DFT results

* LaAl4 (Immm), Y substituting for La, 1 in 5: DFT-r2SCAN (remark: doubtful: it includes the strain energy of another functional's geometry) energy of substitution 0.66 eV
* Zn3Be2SSe4 (100) surface (I-4m2, No. 119), 3.8 Å film: r²SCAN+rVV10 ionization potential 5.73 eV
* ZnKRbGe (Amm2, No. 38), Pb_K, 1 in 8: DFT-HSE06 (remark: doubtful) theoretical maximum bandgap in the neighbourhood of the Fermi energy 0.216 eV, theoretical highest occupied to lowest unoccupied eigenvalue gap 0.216 eV, net spin magnetic moment per cell 1 μ_B
* InVO4 (Cmcm), Ga substituting for V, 1 in 6: DFT-PBEsol energy of substitution 6.92 eV
* V3B2 (101) surface (P4/mbm, No. 127), 5.3 Å film: DFT-r2SCAN theoretical energy band gap 0.00 eV; vs experiment: bulk V3B2 (P4/mbm): band gap = 0 eV (metallic, no gap)
* Au2InSb (100) surface (Pmmn, No. 59), 8.8 Å film: DFT-PBEsol mean NN distance 2.753 angstrom, extent of the slab's atomic coordinates along the surface normal 6.608 angstrom, shortest interatomic distance d_min 2.698 angstrom
* zinc-blende GaN (F-43m), Li substituting for Ga, 1 in 16: DFT-HSE06 (remark: doubtful) net spin magnetic moment per cell 0.250 μ_B, maximum site-projected spin moment 0.040 μ_B
* CuNiCoTi (110) surface (P4mm, No. 99), 4.2 Å film: DFT (LDA) (remark: doubtful: the average over energy may be far from the value at the Fermi level itself, and can even change the other way) density of electronic states g(E) within roughly 0.2 eV on either side of the Fermi level 0.971 states/eV per atom